- Ti2InC (space group P63/mmc): r2SCAN spectral width of the hyperbolic region 0.00 eV, chroma C* 5, L* 77, redness (a*) -1, b* value 5, lowest plasma energy E_p over electric-field directions 1.83 eV
- Ni1 Sc1 Si1 (space group Pnma): r2SCAN spectral width of the hyperbolic region 0.00 eV, chroma C* 5, L* 74, redness (a*) 3, b* value 4, lowest plasma energy E_p over electric-field directions 2.43 eV
- Bi2 La1 Mg2 (space group P-3m1): r2SCAN spectral width of the hyperbolic region 0.46 eV, chroma C* 2, L* 71, redness (a*) 0.00, b* value 2, lowest plasma energy E_p over electric-field directions 1.13 eV
- Al5 Mn2 Sc1 (space group I4/mmm): r2SCAN spectral width of the hyperbolic region 0.00 eV, chroma C* 4, L* 78, redness (a*) 4, b* value 0.0, lowest plasma energy E_p over electric-field directions 1.48 eV
- Hf2 Pt3 (space group Cmcm): r²SCAN+rVV10 spectral width of the hyperbolic region 0.00 eV, chroma C* 4, L* 67, redness (a*) -2, b* value -3, lowest plasma energy E_p over electric-field directions 3.91 eV
- C5 Zr6 (space group C2/m): r2SCAN spectral width of the hyperbolic region 0.00 eV, chroma C* 1, L* 72, redness (a*) -1, b* value 1, lowest plasma energy E_p over electric-field directions 3.20 eV
- C1 O2 Ti3 (space group Fddd): r2SCAN spectral width of the hyperbolic region 0.00 eV, chroma C* 9, L* 85.7, redness (a*) -1, b* value 9, lowest plasma energy E_p over electric-field directions 2.44 eV
- Fe1 Ti4 (space group I4/m): r²SCAN+rVV10 spectral width of the hyperbolic region 0.00 eV, chroma C* 2, L* 79, redness (a*) 2, b* value 2, lowest plasma energy E_p over electric-field directions 2.96 eV
- Heusler Cu2HfAl (space group Fm-3m): r2SCAN spectral width of the hyperbolic region 0.00 eV, chroma C* 15, L* 75.2, redness (a*) 2, b* value 15, lowest plasma energy E_p over electric-field directions 5.82 eV
- Ti3P-type Nb3Si (space group P42/n): r2SCAN spectral width of the hyperbolic region 0.00 eV, chroma C* 2, L* 80, redness (a*) 1, b* value 2, lowest plasma energy E_p over electric-field directions 1.96 eV
- S6 Ta3 Te2 W1 (space group Imm2): r2SCAN spectral width of the hyperbolic region 0.42 eV, chroma C* 3, L* 64, redness (a*) -2, b* value -2, lowest plasma energy E_p over electric-field directions 0.52 eV
- Rh2 Si1 Sn1 (space group Pmmn): r2SCAN spectral width of the hyperbolic region 0.00 eV, chroma C* 5, L* 76, redness (a*) -2, b* value 5, lowest plasma energy E_p over electric-field directions 4.20 eV
- LuMnSi (space group Pnma): r2SCAN spectral width of the hyperbolic region 0.00 eV, chroma C* 3, L* 73, redness (a*) -1, b* value -3, lowest plasma energy E_p over electric-field directions 1.89 eV
- C1 N7 Ta8 (space group Fm-3m): r2SCAN spectral width of the hyperbolic region 0.00 eV, chroma C* 2, L* 94, redness (a*) 1, b* value 1, lowest plasma energy E_p over electric-field directions 7.89 eV
- Pd5 Te7 (space group C2/m): r2SCAN spectral width of the hyperbolic region 0.00 eV, chroma C* 4, L* 86, redness (a*) 0.00, b* value 4, lowest plasma energy E_p over electric-field directions 2.84 eV
- P4 Rh6 Sc1 (space group P-6): r²SCAN+rVV10 spectral width of the hyperbolic region 0.00 eV, chroma C* 3, L* 76, redness (a*) -3, b* value 1, lowest plasma energy E_p over electric-field directions 1.55 eV
- Mo1 Ta2 (space group I4/mmm): r²SCAN+rVV10 spectral width of the hyperbolic region 0.00 eV, chroma C* 2, L* 78, redness (a*) 1, b* value 2, lowest plasma energy E_p over electric-field directions 5.31 eV
- Ge2 In1 Te3 (space group Immm): r2SCAN spectral width of the hyperbolic region 0.00 eV, chroma C* 3, L* 87.5, redness (a*) 3, b* value -2, lowest plasma energy E_p over electric-field directions 3.80 eV
- B2 Cr1 Ta2 (space group P4/mbm): r2SCAN spectral width of the hyperbolic region 0.00 eV, chroma C* 2, L* 77, redness (a*) -1, b* value 2, lowest plasma energy E_p over electric-field directions 2.41 eV
- Fe3NiN (space group Pm-3m): r2SCAN spectral width of the hyperbolic region 0.00 eV, chroma C* 4, L* 74.5, redness (a*) -4, b* value 0.0, lowest plasma energy E_p over electric-field directions 3.68 eV
- Ga1 Pt2 Sb1 (space group Pmn21): r²SCAN+rVV10 spectral width of the hyperbolic region 0.00 eV, chroma C* 3, L* 79, redness (a*) -2, b* value 2, lowest plasma energy E_p over electric-field directions 4.05 eV
- Co3 Ga2 Mn1 (space group Cmmm): r2SCAN spectral width of the hyperbolic region 0.00 eV, chroma C* 5, L* 74, redness (a*) 5, b* value -1, lowest plasma energy E_p over electric-field directions 1.27 eV
- As4 Cd1 In2 Sn1 (space group I-42m): r²SCAN+rVV10 spectral width of the hyperbolic region 0.00 eV, chroma C* 7, L* 69, redness (a*) 1, b* value 7, fraction of incident solar radiation absorbed by a flat surface 63 %
- La3Pd4Zn7 (space group Immm): r2SCAN spectral width of the hyperbolic region 0.00 eV, chroma C* 5, L* 80.7, redness (a*) 3, b* value 4, lowest plasma energy E_p over electric-field directions 2.73 eV
- Co3 Ni5 (space group P2/m): r2SCAN spectral width of the hyperbolic region 0.00 eV, chroma C* 1, L* 84, redness (a*) 1, b* value -1, lowest plasma energy E_p over electric-field directions 6.60 eV
- Ni2 Ti13 (space group P-1): r²SCAN+rVV10 spectral width of the hyperbolic region 0.00 eV, chroma C* 2, L* 79, redness (a*) 0.00, b* value 1, lowest plasma energy E_p over electric-field directions 1.68 eV
- C11b MoSi2: r²SCAN+rVV10 spectral width of the hyperbolic region 0.00 eV, chroma C* 6, L* 74, redness (a*) 0.00, b* value -6, lowest plasma energy E_p over electric-field directions 2.16 eV
- Ta3 W2 (space group I4/mmm): r²SCAN+rVV10 spectral width of the hyperbolic region 0.00 eV, chroma C* 3, L* 78, redness (a*) 0.00, b* value 3, lowest plasma energy E_p over electric-field directions 6.13 eV
- P1 Sc4 Se3 (space group Cmmm): r2SCAN spectral width of the hyperbolic region 0.00 eV, chroma C* 12, L* 51, redness (a*) 12, b* value -2, lowest plasma energy E_p over electric-field directions 3.26 eV
- Al1 Mn6 Si1 (space group P4/mmm): r2SCAN spectral width of the hyperbolic region 0.00 eV, chroma C* 2, L* 77, redness (a*) 0.00, b* value 2, lowest plasma energy E_p over electric-field directions 3.19 eV
- C1 Mo1 Nb1 (space group Fdd2): r²SCAN+rVV10 spectral width of the hyperbolic region 0.00 eV, chroma C* 1, L* 78, redness (a*) 1, b* value 1, lowest plasma energy E_p over electric-field directions 3.49 eV
- InSb2S3 (space group P-3m1): r²SCAN+rVV10 spectral width of the hyperbolic region 0.00 eV, chroma C* 4, L* 71, redness (a*) -3, b* value 3, fraction of incident solar radiation absorbed by a flat surface 61 %